Calculated properties

When TbVO4 in I41/amd, No. 141 is calculated with r²SCAN (remark: 4f moments left out), the net magnetic moment μ is 0.00 μ_B/atom.
When chalcopyrite CuGaSe2 in I-42d is calculated with r2SCANh, the net magnetic moment μ is 0.00 μ_B/atom.
When HfTaSi in I4/mmm, No. 139 is calculated with r2SCAN+rVV10, the net magnetic moment μ is 0.00 μ_B/atom.
When Hg4CdTeSe4 in I-4m2, No. 119 is calculated with r2SCAN+rVV10, the net magnetic moment μ is 0.00 μ_B/atom.